Calculated properties

Task: estimate the r2SCAN result for the (11-20) surface of Ba2SeTe (space group R-3m) (14.3 Å film).
Answer: EA 2.21 eV

Task: estimate the HSE12s result for an isolated sheet of ordered PtS0.75Se1.25 (space group Pm) (number of layers: 2) (remark: doubtful).
Answer: EA 4.48 eV

Task: estimate the r2SCAN result for the (110) surface of RbKS (space group Pnma) (10.6 Å film).
Answer: EA 1.00 eV

Q: What does PBEsol give for Cl6 Li2 Rb1 Y1(11-20) (space group R-3) (13.0 Å thick film)?
A: The EA is 2.66 eV.